Computed values

tetragonal zirconium dioxide by r2SCAN, of the electrons alone, at long wavelengths => refractive index n 2.253, optical anisotropy Δn 0.132; vs expt.: ZrO2 (baddeleyite, P21/c): size of the birefringence = 0.07 (greatest minus least index); ZrO2 (tetragonal, P42/nmc): refractive index = 2.05 (film, visible region, approximate)
La2H5 (P63/mmc) by r2SCAN+rVV10 => volumetric mass density 4.99 g/cm³, energy above the convex hull of competing phases 43 meV per atom, crystal binding energy relative to isolated atoms 3.57 eV/atom, D(EF) 0.23 per eV per atom
hexagonal Zr₃P₂Te (No. 194), wavelength: 633, thickness: 10 by PBEsol, for the best-conducting or the mean polarisation (remark: above a zero of ε1 at 2.49 eV that is too damped to count) => energy of the lowest-lying plasmon mode for the most conducting or the mean polarization 18.40 eV
cubic intermetallic Pa₄Co₄InSn₃ (No. 215) by DFT-r2SCAN => E_form -0.31 eV/atom
Ag3AuSe2 (Cmme) by DFT-r2SCAN => ε∞ (r2SCAN) 6.78
cubic intermetallic K₂NaBi (No. 225) by r2SCAN+rVV10 => average volume per atom 37.0 Å3/atom
hexagonal intermetallic SrIn₂ (No. 194) by r2SCAN+rVV10 => calculated bandgap energy 0.00 eV
orthorhombic zinc gold bromide (ZnAu₂Br₄) (No. 46) by DFT-r2SCAN => volumetric mass density 5.83 g/cm³, energy above the convex hull of competing phases 52 meV per atom, crystal binding energy relative to isolated atoms 2.44 eV/atom
trigonal BiGaTeO₆ (No. 163) by DFT-HSE06 => average volume per atom 12.8 Å3/atom
monoclinic ordered PdGe₀.₅Si₀.₅Se (No. 7) by r2SCAN+rVV10 => E_form -0.46 eV/atom
rhombohedral lithium thioantimonite (Li₃SbS₃) (No. 160) by r2SCAN+rVV10 => dn_avg/dP 33.78 10⁻³ per GPa, highest photoelastic stress coefficient 30.5 per TPa, maximum M2 (longitudinal acoustic mode) 44.72 10⁻¹⁵ s³/kg, highest value of the Brillouin figure n⁷p²/(ρv) 865 10⁻⁹ m² s/kg
cubic Fr₂GeF₆ (No. 225) by DFT-HSE06 => net spin moment 0.00 Bohr magnetons per atom